DFT results

We ran DFT (LDA) on a F_N center in TaMoN (P4/nmm) (substituted fraction x = 1/8) (remark: doubtful: it includes the strain energy of another functional's geometry) and found that its substitutional energy is 1.94 eV.
We ran PBE+D3(BJ) on ordered Al₀.₅In₀.₅P (P4̄m2) (remark: doubtful: it includes the strain energy of another functional's geometry) and found that its formation energy referenced to the F4̄3m phases of AlP and InP is 13.28 meV atom⁻¹.